DFT results

t-selenium, 6 GPa | HSE06@PBE | calculated band gap 0.7 eV; vs experimental value: Se (gray, helical chains, P3121) at ambient pressure: band gap = 1.84 eV
monoclinic Cs₄PdNiSb₄ in No. 12, at the lattice parameters of Cs₄PdNiAs₄ | HSE06 (remark: doubtful: the step to a band edge, which was taken from another method's bands, may not hold here) | calculated band gap 0.8 eV
rhombohedral Ag₅As in No. 155, (0001) biaxial strain, ε = +0.8% | GGA-PBEsol | calculated band gap 0.0 eV
hexagonal ordered In₀.₅Ga₀.₅Te in No. 187 | PBE+D3(BJ) (remark: doubtful: the gap is so narrow that the bands may be crossed or inverted) | calculated band gap 0.1 eV
rhombohedral TiCr₃O₆ in No. 146 | GGA-PBEsol | calculated band gap 0.0 eV
Sb2GaAs3 in Imm2 | vdW-DF2 | calculated band gap 0.0 eV
monoclinic YSc₂AlN₄ in No. 10 | LDA | calculated band gap 0.2 eV
rhombohedral Hg₃Al₂S₆ in No. 146 | HSE06@PBE | calculated band gap 2.0 eV